Computed values

Calculations on monoclinic IrRhMg2 (Cm, #8) with r2SCAN meta-GGA yield a n(Rh 4d) per atom summed over filled states of 8.7, an occupied Rh 4d band centre relative to EF of -2.52 eV, a n(Ir 5d) per atom summed over filled states of 8.4 and an occupied Ir 5d band centre relative to EF of -2.71 eV.
Calculations on BaYbCo4O7 (Pna21) with r²SCAN+U yield a n(Co 3d) per atom summed over filled states of 7.1, a normalized first moment of the occupied Co 3d projected density of states about the VBM of -3.15 eV, a n(O 2p) per atom summed over filled states of 5.2 and a normalized first moment of the occupied O 2p projected density of states about the VBM of -3.25 eV.
With r²SCAN+rVV10, we obtain for KPb2BiCl8 (P2/m) a n(K 3p) per atom summed over filled states of 6.0, a normalized first moment of the occupied K 3p projected density of states about the VBM of -11.71 eV, a n(Pb 6s) per atom summed over filled states of 2.0, a normalized first moment of the occupied Pb 6s projected density of states about the VBM of -6.12 eV, a n(Pb 6p) per atom summed over filled states of 1.2 and a n(Bi 6s) per atom summed over filled states of 2.0.
Calculations on monoclinic LaSe2F (Cm, #8) with r2SCAN meta-GGA yield a n(F 2p) per atom summed over filled states of 5.4 and a normalized first moment of the occupied F 2p projected density of states about the VBM of -6.05 eV.